First-principles data

According to r2SCAN meta-GGA, indium on the gold site (site 1 of 3) in La2Au4Ga3Si (C222, No. 21) (1-in-12 replacement) has a DOS near EF (about ±0.4 eV) of 0.429 states/eV per atom.
According to BEEF-vdW, Sn2Ge3C (Cm, No. 8) has a DOS near EF (about ±0.4 eV) of 0.073 states/eV per atom.
At the HISS level, ordered PtNi2Al2.5Ga0.5 (Imm2, No. 44) (intermediate pair configuration) shows a DOS near EF (about ±0.4 eV) of 0.283 states/eV per atom.
According to r2SCAN meta-GGA, SnGe3 (I-42d) has a DOS near EF (about ±0.4 eV) of 0.036 states/eV per atom.